First-principles data

r2SCAN gives ScAg3GeO5 [R-3m] a calculated band gap of 0.9 eV. r2SCAN+rVV10 gives AgBa2Sb [Fm-3m] a calculated band gap of 0.4 eV. r2SCAN+rVV10 predicts that NiZnY2Se5 [C2/m] has a calculated band gap of 0.0 eV. r2SCAN gives BaB6O [P4/mmm] a calculated band gap of 0.0 eV. r2SCAN predicts that Cu2Mn6MgBa3As6Te2 [Imm2] has a calculated band gap of 0.1 eV. HSE06 predicts that diboron trioxide (B2O3) [Imm2] has a calculated band gap of 8.5 eV. Experimentally, B2O3 (phase not stated) has a band gap of 9.0 eV. r2SCAN predicts that Ta2Os8Th11B2O20 [P4/mmm] has a calculated band gap of 0.0 eV. HSE06 gives SbS2F6 [P21/c] a calculated band gap of 3.2 eV. r2SCAN+rVV10 predicts that W2TiCoS6 [P3m1] has a calculated band gap of 0.0 eV. HSE06 gives Ti2Si2O7 [C2/m] a calculated band gap of 3.2 eV. HSE06 predicts that BiAuCs2 [Cmcm] has a calculated band gap of 1.3 eV. r2SCAN+U gives Cu2LaNaO4 [I4/mmm] a calculated band gap of 0.8 eV. r2SCAN+rVV10 predicts that CuSc2O6Te [P21/c] has a calculated band gap of 1.6 eV. HSE06 predicts that CdPd [P4/mmm] has a calculated band gap of 0.0 eV. r2SCAN predicts that CaMgGe2 [I4/mmm] has a calculated band gap of 0.0 eV. HSE06 gives MoZrBa2O6 [P4/mmm] a calculated band gap of 1.4 eV. r2SCAN gives LiBC7 [Pnma] a calculated band gap of 0.5 eV. HSE06 gives Cr2MgTe4 [Fd-3m] a calculated band gap of 0.6 eV. HSE06 gives alpha-copper indium selenide a calculated band gap of 0.8 eV. Experimentally, CuInSe2 (I-42d) has a band gap of 1.02 eV (chalcopyrite, approximate). r2SCAN+rVV10 gives Al2Pt3Se6 [Pnnm] (spin-paired calculation) a calculated band gap of 1.1 eV. r2SCAN+rVV10 predicts that Zn2SnSiN4 [P21/c] has a calculated band gap of 1.8 eV. r2SCAN gives SnWRh2 [Pmmn] a calculated band gap of 0.0 eV. HSE06 predicts that Fe5Ag2NaS9 [P21] has a calculated band gap of 1.3 eV. GW (G₀W₀@r2SCAN) predicts that Al7O2F17 [C2/c] has a calculated band gap of 9.5 eV. HSE06 predicts that Zr2GaCa2N5 [P3m1] has a calculated band gap of 1.8 eV. HSE06 gives Y3Gd2SrNaO5Cl6 [Cm] a calculated band gap of 0.7 eV. r2SCAN predicts that Ni6Li20N9 [P-62m] has a calculated band gap of 0.0 eV. r2SCAN predicts that MnLiAs [F-43m] has a calculated band gap of 1.2 eV. HSE06 predicts that RbSbO3 [Pn-3] has a calculated band gap of 3.6 eV. r2SCAN gives ordered Ba0.4Sr0.6O [P-3m1] a calculated band gap of 2.3 eV. HSE06 gives SrPbSe2O8 [I-4] a calculated band gap of 5.0 eV. r2SCAN+rVV10 gives BiGeTe3 [P-31c] a calculated band gap of 0.6 eV.